According to r2SCAN+rVV10, NaBeSnF7 (P21/c) has a computed dE_g/d ln V of 0.59 eV, a band gap pressure coefficient of -43.7 meV per GPa and a computed change in the minimum direct gap per unit volumetric strain of 0.59 eV.